Computed values

| Formula | Symmetry | Functional | Result |
|---|---|---|---|
| Sc2AgHg | Fm-3m, cubic | a learned potential, harmonic, on a structure that the potential relaxed and DFT didn't | lowest zone-center optical phonon frequency (MLIP, imaginary shown as negative) 63 cm-1; ω_max(Γ) (MLIP, no LO-TO splitting) 208 cm-1; lowest cell-doubling zone-boundary phonon frequency (MLIP, imaginary modes shown as negative) -14 cm-1; largest imaginary phonon frequency from a machine-learning potential (given as negative, 0 if none) -14 cm-1; highest phonon frequency from a machine-learned interatomic potential 232 cm-1 |
| Hf2C | P-3m1 | a learned potential, harmonic, on a structure that the potential relaxed and DFT didn't | lowest zone-center optical phonon frequency (MLIP, imaginary shown as negative) 131 cm-1; ω_max(Γ) (MLIP, no LO-TO splitting) 579 cm-1; lowest cell-doubling zone-boundary phonon frequency (MLIP, imaginary modes shown as negative) 36 cm-1; largest imaginary phonon frequency from a machine-learning potential (given as negative, 0 if none) 0 cm-1; highest phonon frequency from a machine-learned interatomic potential 620 cm-1; average phonon frequency from a machine-learning interatomic potential 280 cm-1 |